{"formula": "amorphous 3:2:1 indium-gallium-zinc oxide", "case": "O atom (bonded to 2 In and 1 Ga; to 2 In, 1 Ga and 1 Zn without the defect; 2.47 Å from the defect) at an O vacancy holding one H (charge -1; as H on metal; the missing O was bonded to 3 In and 1 Ga; nearest metals Ga at 2.0 Å, In at 2.3 Å, In at 2.3 Å, In at 2.8 Å and Zn at 3.5 Å)", "xc": "DFT-r2SCAN", "remark": "such values missed their lab check; a learned potential made the glass; it may ionize in a larger cell; metals trap two of the electrons, and in HSE06 such forms are almost never as stable as charge +1; includes a lasting rearrangement of the glass", "¹⁷O quadrupolar coupling constant C_Q [MHz]": 5.04, "ηQ": 0.62}
{"formula": "pristine molybdenum (110) substrate", "case": "surface Mo atom (bonded to 10 Mo, and to F of the adsorbate; 0.1 Å above the adsorbate-free surface's top heavy atom; one of 5 alike) beside intact adsorbed WF6, coverage 0.89 × 10¹⁴ cm⁻²", "xc": "r2SCAN ΔSCF on r2SCAN+rVV10 geometries", "remark": "its lab check passed, but had no case like this; partly dissociated, with a bond stretched by over 18%; at best metastable, as a reacted form is lower", "Mo 3d5/2 core-electron binding energy (CEBE) from EF on a scale anchored to one measured line [eV]": 227.91, "Mo 3d5/2 relative binding energy (substrate line set to zero) [eV]": 0.01, "ΔBE_initial(Mo 3d5/2) vs. substrate peak [eV]": 0.13, "relaxation contribution to the Mo 3d5/2 chemical shift with respect to the substrate peak [eV]": -0.12}